Computed values

Within r2SCAN, RbHoSe$_{2}$O$_{8}$ (No. 147) is found to have a mean Bader charge (Rb) of 0.91 e, a mean Bader charge (Ho) of 2.33 e, a mean Bader charge (Se) of 3.03 e and a mean Bader charge (O) of -1.16 e.
Within r2SCAN+rVV10, ZrScLa$_{2}$Sb$_{4}$ (No. 10) is found to have a mean Bader charge (La) of 1.51 e, a mean Bader charge (Sc) of 1.58 e, a mean Bader charge (Zr) of 1.58 e and a mean Bader charge (Sb) of -1.55 e.
Sr2Au4InGa3 (P-4m2) was studied in r2SCAN, where its mean Bader charge (Sr) equals 1.45 e, its mean Bader charge (Au) equals -1.06 e, its mean Bader charge (In) equals 0.40 e and its mean Bader charge (Ga) equals 0.31 e.
Within r2SCAN, Ni$_{2}$MgSc$_{2}$ (No. 127) is found to have a mean Bader charge (Sc) of 1.45 e, a mean Bader charge (Mg) of 1.26 e and a mean Bader charge (Ni) of -2.08 e.